{"formula": "SrLaRh", "sg": "P3m1", "xc": "r²SCAN+rVV10", "zz component of the Sr electric-field-gradient tensor in its principal axis system [×10²¹ V/m²]": -0.22, "EFG asymmetry parameter η at the Sr site": 0.00, "size of the Sr NMR quadrupolar coupling CQ [MHz]": 1.59, "highest-frequency Sr NQR line [MHz]": 0.265, "zz component of the La electric-field-gradient tensor in its principal axis system [×10²¹ V/m²]": 0.85, "EFG asymmetry parameter η at the La site": 0.00}
{"formula": "GaPd5Mg4", "sg": "P4/mmm, tetragonal", "xc": "DFT-r2SCAN", "D(EF) [per eV per atom]": 0.37}